DFT results

## low-density a-InGaZnO₄ (ρ = 4.75 g/cm³), In atom (neighbours O at 2.04, 2.10, 2.14, 2.16 and 2.20 Å; nearest metal In at 3.15 Å; 4.57 Å from the defect) at an O vacancy holding two H (charge +1; as H2; the missing O was bonded to 2 In, 1 Ga and 1 Zn; nearest metals Zn at 2.2 Å, Ga at 2.3 Å, In at 2.6 Å, In at 2.6 Å and Ga at 3.2 Å)
r2SCAN meta-GGA results
remark: a learned potential made the glass; this form is never the stable one in HSE06
s-projected atomic spin population (PAW sphere): 0.001 electrons
p-projected spin density integrated over the atomic PAW sphere: 0.001 electrons
d contribution to the atomic spin moment inside the PAW sphere: 0.000 electrons

## In-Ga-Zn oxide (amorphous, 3:1:1 metal atomic ratio), Zn atom (neighbours O at 1.88, 1.90, 2.06 and 2.09 Å; H at 2.04 Å; nearest metal Zn at 2.76 Å; 2.04 Å from the defect) at interstitial H (charge 0; as H on metal; nearest metals Zn at 1.7 Å, Zn at 2.0 Å, In at 2.9 Å, In at 3.0 Å and In at 3.2 Å)
LAK on r2SCAN geometries results
remark: a learned potential made the glass; the structure isn't a minimum in HSE06; this form is never the stable one in HSE06
s-projected atomic spin population (PAW sphere): -0.005 electrons
p-projected spin density integrated over the atomic PAW sphere: -0.004 electrons
d contribution to the atomic spin moment inside the PAW sphere: 0.018 electrons

## a-Ga-Zn-O (cation ratio Ga:Zn = 5:1), O atom (neighbours Ga at 1.79 Å (which has 3 O), Ga at 1.82 Å (4 O), Zn at 2.08 Å (5 O); 3.11 Å from the defect) at an O vacancy holding one H (charge 0; as H on metal; the missing O was bonded to 2 Ga and 1 Zn; nearest metals Ga at 1.8 Å, Ga at 2.0 Å, Zn at 2.4 Å, Ga at 3.1 Å and Ga at 3.1 Å)
LAK on r2SCAN geometries results
remark: a learned potential made the glass; this form is never the stable one in HSE06
s-projected atomic spin population (PAW sphere): 0.002 electrons
p-projected spin density integrated over the atomic PAW sphere: 0.063 electrons

## amorphous Ga2O3, O atom (neighbours Ga at 1.82 Å (which has 3 O), Ga at 1.85 Å (5 O), Ga at 2.06 Å (5 O); 3.77 Å from the defect) at interstitial H (charge 0; as a hydroxyl; nearest metals Ga at 2.4 Å, Ga at 2.6 Å, Ga at 2.6 Å, Ga at 3.2 Å and Ga at 3.2 Å)
HSE06 on r2SCAN geometries results
remark: a learned potential made the glass; this form is never the stable one in HSE06
s-projected atomic spin population (PAW sphere): 0.008 electrons
p-projected spin density integrated over the atomic PAW sphere: 0.047 electrons

## a-Ga-Zn-O (cation ratio Ga:Zn = 1:5), O atom (neighbours Zn at 1.91 Å (which has 4 O), Zn at 1.92 Å (5 O), Zn at 1.96 Å (4 O), Zn at 2.22 Å (5 O); 2.51 Å from the defect) at interstitial H (charge 0; as H on metal; nearest metals Zn at 1.8 Å, Zn at 1.8 Å, Zn at 2.7 Å, Zn at 2.9 Å and Zn at 2.9 Å)
LAK on r2SCAN geometries results
remark: a learned potential made the glass; this form is never the stable one in HSE06
s-projected atomic spin population (PAW sphere): 0.002 electrons
p-projected spin density integrated over the atomic PAW sphere: 0.082 electrons

## amorphous In-Ga-Zn oxide (In:Ga:Zn = 1:4:1), O atom (neighbours Ga at 1.87 Å (which has 4 O), In at 2.11 Å (3 O), In at 2.17 Å (5 O); 3.24 Å from the defect) at an O vacancy (charge +1; the missing O was bonded to 1 In and 2 Ga; nearest metals In at 1.6 Å, Ga at 2.6 Å, Ga at 3.1 Å, Zn at 3.3 Å and Ga at 3.4 Å)
LAK on r2SCAN geometries results
remark: a learned potential made the glass; this form is never the stable one in HSE06
s-projected atomic spin population (PAW sphere): 0.006 electrons
p-projected spin density integrated over the atomic PAW sphere: 0.042 electrons

## a-In-Ga-O (cation ratio In:Ga = 1:2), Ga atom (neighbours O at 1.87, 1.90, 1.93, 1.98 and 2.02 Å; nearest metal Ga at 2.86 Å; 4.14 Å from the defect) at an O vacancy (charge +1; the missing O was bonded to 2 Ga; nearest metals Ga at 1.7 Å, Ga at 1.9 Å, Ga at 2.6 Å, In at 3.3 Å and In at 3.6 Å)
HSE06 on r2SCAN geometries results
remark: a learned potential made the glass; this form is never the stable one in HSE06
s-projected atomic spin population (PAW sphere): 0.002 electrons
p-projected spin density integrated over the atomic PAW sphere: 0.002 electrons
d contribution to the atomic spin moment inside the PAW sphere: 0.001 electrons

## amorphous In-Ga-Zn oxide (In:Ga:Zn = 1:1:4), In atom (neighbours O at 2.07, 2.12, 2.14, 2.16 and 2.26 Å; nearest metal Zn at 2.99 Å; 2.5 Å from the defect) at an O vacancy holding two H (charge +1; as two H on metals; the missing O was bonded to 2 In and 2 Zn; nearest metals Zn at 2.0 Å, In at 2.0 Å, Zn at 2.2 Å, In at 2.9 Å and Ga at 3.0 Å)
LAK on r2SCAN geometries results
remark: a learned potential made the glass; the structure isn't a minimum in HSE06; this form is never the stable one in HSE06
s-projected atomic spin population (PAW sphere): -0.003 electrons
p-projected spin density integrated over the atomic PAW sphere: -0.004 electrons
d contribution to the atomic spin moment inside the PAW sphere: 0.001 electrons

## In-Ga-Zn oxide (amorphous, 1:3:2 metal atomic ratio), O atom (neighbours Ga at 1.91 Å (which has 3 O), Ga at 2.00 Å (5 O), Zn at 2.05 Å (4 O), Zn at 2.17 Å (4 O); 3.16 Å from the defect) at an O vacancy (charge +1; the missing O was bonded to 1 In, 1 Ga and 2 Zn; nearest metals Ga at 1.6 Å, Zn at 1.9 Å, Zn at 2.3 Å, In at 2.7 Å and Ga at 3.5 Å)
r2SCAN meta-GGA results
remark: a learned potential made the glass; this form is never the stable one in HSE06
s-projected atomic spin population (PAW sphere): 0.005 electrons
p-projected spin density integrated over the atomic PAW sphere: 0.050 electrons

## In-Ga-Zn oxide (amorphous, 2:3:1 metal atomic ratio), In atom (neighbours O at 2.17, 2.18, 2.19, 2.21 and 2.36 Å; H at 1.98 Å; nearest metal In at 2.98 Å; 1.98 Å from the defect) at an O vacancy holding one H (charge 0; as H on metal; the missing O was bonded to 1 In and 2 Ga; nearest metals Ga at 1.8 Å, Ga at 1.9 Å, In at 2.2 Å, Ga at 3.5 Å and Ga at 3.8 Å)
LAK on r2SCAN geometries results
remark: a learned potential made the glass; this form is never the stable one in HSE06
s-projected atomic spin population (PAW sphere): 0.007 electrons
p-projected spin density integrated over the atomic PAW sphere: 0.009 electrons
d contribution to the atomic spin moment inside the PAW sphere: 0.002 electrons

## amorphous In-Zn oxide (In:Zn = 1:5), In atom (neighbours O at 2.10, 2.11, 2.18, 2.22 and 2.34 Å; nearest metal Zn at 3.01 Å; 6.63 Å from the defect) at an O vacancy (charge +1; the missing O was bonded to 2 In and 2 Zn; nearest metals Zn at 2.0 Å, In at 2.3 Å, Zn at 2.5 Å, In at 2.9 Å and Zn at 3.3 Å)
LAK on r2SCAN geometries results
remark: a learned potential made the glass; it may ionize in a larger cell; this form is never the stable one in HSE06
s-projected atomic spin population (PAW sphere): 0.003 electrons
p-projected spin density integrated over the atomic PAW sphere: 0.000 electrons
d contribution to the atomic spin moment inside the PAW sphere: 0.000 electrons

## amorphous Ga-Zn oxide (Ga:Zn = 1:1), Ga atom (neighbours O at 1.89, 1.95, 1.95, 1.95 and 2.01 Å; nearest metal Ga at 3.10 Å; 2.7 Å from the defect) at interstitial H (charge 0; as H on metal; nearest metals Zn at 1.8 Å, Ga at 2.6 Å, Ga at 2.7 Å, Ga at 2.8 Å and Ga at 2.9 Å)
HSE06 on r2SCAN geometries results
remark: a learned potential made the glass; this form is never the stable one in HSE06
s-projected atomic spin population (PAW sphere): -0.001 electrons
p-projected spin density integrated over the atomic PAW sphere: -0.001 electrons
d contribution to the atomic spin moment inside the PAW sphere: 0.000 electrons

## In-Ga-Zn oxide (amorphous, 1:1:2 metal atomic ratio), O atom (neighbours Zn at 1.95 Å (which has 4 O), Zn at 2.02 Å (5 O), Zn at 2.11 Å (3 O), In at 2.36 Å (6 O); 3.53 Å from the defect) at an O vacancy holding one H (charge 0; as H on metal; the missing O was bonded to 1 Ga and 2 Zn; nearest metals Ga at 1.8 Å, Zn at 2.1 Å, Zn at 2.7 Å, Zn at 2.8 Å and Zn at 3.7 Å)
r2SCAN meta-GGA results
remark: a learned potential made the glass; it may ionize in a larger cell; this form is never the stable one in HSE06
s-projected atomic spin population (PAW sphere): 0.011 electrons
p-projected spin density integrated over the atomic PAW sphere: 0.049 electrons

## In-Ga-Zn oxide (amorphous, 5:1:3 metal atomic ratio), In atom (neighbours O at 2.11, 2.11, 2.12, 2.14 and 2.15 Å; nearest metal Ga at 3.05 Å; 4.4 Å from the defect) at an O vacancy (charge +1; the missing O was bonded to 3 In and 1 Zn; nearest metals Zn at 1.8 Å, In at 2.1 Å, In at 2.2 Å, In at 2.8 Å and Zn at 3.0 Å)
r2SCAN meta-GGA results
remark: a learned potential made the glass; it may ionize in a larger cell; this form is never the stable one in HSE06
s-projected atomic spin population (PAW sphere): 0.007 electrons
p-projected spin density integrated over the atomic PAW sphere: 0.003 electrons
d contribution to the atomic spin moment inside the PAW sphere: 0.001 electrons

## a-In-Ga-O (cation ratio In:Ga = 1:5), Ga atom (neighbours O at 1.88, 1.89, 1.90, 1.95 and 2.01 Å; nearest metal Ga at 2.83 Å; 4.64 Å from the defect) at interstitial H (charge 0; as a hydroxyl; nearest metals Ga at 2.1 Å, Ga at 2.4 Å, In at 2.7 Å, Ga at 2.7 Å and Ga at 3.3 Å)
HSE06 on r2SCAN geometries results
remark: a learned potential made the glass; this form is never the stable one in HSE06
s-projected atomic spin population (PAW sphere): 0.005 electrons
p-projected spin density integrated over the atomic PAW sphere: 0.004 electrons
d contribution to the atomic spin moment inside the PAW sphere: 0.002 electrons

## amorphous In-Ga-Zn oxide (In:Ga:Zn = 1:3:6), In atom (neighbours O at 2.03, 2.11, 2.14, 2.19 and 2.41 Å; nearest metal Ga at 3.18 Å; 4.86 Å from the defect) at an O vacancy (charge +1; the missing O was bonded to 2 Ga and 2 Zn; nearest metals Ga at 1.8 Å, Zn at 2.2 Å, Zn at 2.4 Å, Ga at 3.0 Å and Zn at 3.1 Å)
r2SCAN meta-GGA results
remark: a learned potential made the glass; it may ionize in a larger cell; this form is never the stable one in HSE06
s-projected atomic spin population (PAW sphere): 0.006 electrons
p-projected spin density integrated over the atomic PAW sphere: 0.002 electrons
d contribution to the atomic spin moment inside the PAW sphere: 0.000 electrons